Simulation summary

Formula, Symmetry, System, Method, Remark, Isotropic ²⁷Al HFCC [MHz], b(²⁷Al) = (A∥ − A_iso)/2 [MHz]
α-Al₂O₃, -, "vacancy–Si defect pair (V_{Al}–Si_{Al}), charge 0, spin 1, about C1 symmetry, nucleus: Al with 6 O at 1.80 to 2.07 Å, 1.94 Å from the atom with the most spin, mean of 2 alike", HSE06, the isotropic part lacks core polarization, -7.93, 0.68
wurtzite AlN, P63mc, "interstitial C, charge +1, spin 1/2, about Cs symmetry, nucleus: Al with 4 N at 1.84 to 1.91 Å, 1.91 Å from the atom with the most spin", r2SCAN on HSE06 geometries, the isotropic part lacks core polarization, -9.34, 0.77